compound, symmetry, theory, result
Ac₃PaP₂N₈, P3̄m1, DFT-r2SCAN, average net Bader charge per Ac atom 2.12 e; average net Bader charge per Pa atom 2.59 e; average net Bader charge per P atom 3.51 e; average net Bader charge per N atom -1.99 e
Mg2Zn3, Fdd2, DFT-r2SCAN, average net Bader charge per Mg atom 1.51 e; average net Bader charge per Zn atom -1.01 e